First-principles data

When Rh4FeCr3 (space group No. 139) is calculated with r2SCAN, the plasma frequency is 4.24 eV, the rms Fermi velocity is 3.13 ×10⁵ m/s, the resistivity times mean free path is 9.62 ×10⁻¹⁶ Ω m², the lowest plasma frequency is 3.08 eV, the highest plasma frequency is 4.71 eV and the resistivity times mean free path along best axis is 7.98 ×10⁻¹⁶ Ω m².